With ωB97M-V//ωB97X-D3(BJ), we obtain for the gas-phase ion-pair formation e⁻ + NbCl4(OSiMe3) → NbCl4⁻ + OSiMe3⁺ (rearranged) + e⁻ (remark: not checked against measurements) a thermochemical threshold energy at 0 K of 7.22 eV. With r²SCAN-D4//ωB97X-D3(BJ), we obtain for the gas-phase dissociative ionization e⁻ + MgPh2 → MgPh + Ph⁺ + 2 e⁻ (remark: not checked against measurements) a thermochemical threshold energy at 0 K of 10.99 eV. With r²SCAN-D4//ωB97X-D3(BJ), we obtain for the gas-phase dissociative ionization e⁻ + Nb(NMe2)4 → Nb(NMe2)3 + NMe2⁺ (rearranged) + 2 e⁻ (remark: not checked against measurements) a thermochemical threshold energy at 0 K of 9.32 eV. Calculations on the gas-phase ion-pair formation e⁻ + Si(OH)2(OEt)2 → Si(OH)2(OEt)⁺ + OEt⁻ + e⁻ with CCSD(T)//ωB97X-D3(BJ) (remark: not checked against measurements) yield a thermochemical threshold energy at 0 K of 10.10 eV.